With DFT-PBEsol, we obtain for LaZnGe (P6₃/mmc) an average volume per atom of 22.3 Å3/atom.

Calculations on C₅H₈N₄O₄ (Cc) (P = 4 GPa) with r2SCAN+D3(BJ) (remark: without LO-TO splitting) yield an ω_max(Γ) of 3562 cm⁻¹.

Calculations on ZrNAt (Pmmn) with PET-MAD-S 1.6+D3(BJ) (machine-learned potential) yield an E_f of -1.64 eV per atom.

Calculations on CaAl₂P₂ (P6₃/mmc) with MACE-MPA-0 (machine-learned potential) yield a modulus of rigidity (Hill average) of 44.62 GPa, a Young's modulus E in the Hill approximation of 110.4 GPa, an elastic stiffness coefficient c11 of 144.0 GPa, an elastic stiffness coefficient c12 of 49.09 GPa, an elastic stiffness coefficient c13 of 37.14 GPa and an elastic stiffness coefficient c33 of 106.1 GPa.